DFT results

Crystal; Space group; Functional; Remark; Density of states within about 0.2 eV of the Fermi level [states/eV per atom]; Spin polarisation near the Fermi level [%]; Largest spin moment on one atom [μB]
MnZnSi; P4/nmm; r²SCAN-L; not the ground state; 0.534; -19.37; 2.081